DFT results

[r2SCAN meta-GGA] antiperovskite Li3HTe: electrons per atom (filled shells, H 1s) = 1.6, band centre from the valence band top (filled shells, H 1s) = -3.23 eV, electrons per atom (filled shells, Te 5s) = 1.8, band centre from the valence band top (filled shells, Te 5s) = -10.38 eV, electrons per atom (filled shells, Te 5p) = 5.3, band centre from the valence band top (filled shells, Te 5p) = -1.84 eV